Crystal & Case & Theory & Remark & Log10 of the net rate per site in s⁻¹, ignoring competing reactions (150 °C) & Log10 of the net rate per site in s⁻¹, ignoring competing reactions (250 °C) & Log10 of the net rate per site in s⁻¹, ignoring competing reactions (350 °C) & Log10 of the net rate per site in s⁻¹, ignoring competing reactions (450 °C) \\
\hline
(101) face of α-cristobalite (SiO$_{2}$) bearing 4.9 chlorine atoms per square nanometer & reaction HfCl4 → HfCl3* + Cl* (opening one of the surface's Si-O bonds), A = 1.63 nm², P = 10 Pa & transition-state theory on r2SCAN+rVV10 & this method missed its lab check on sticking probabilities; the product can fall back, so it assumes a further step that takes 1 s & -32.3 & -28.6 & -26.1 & -24.3 \\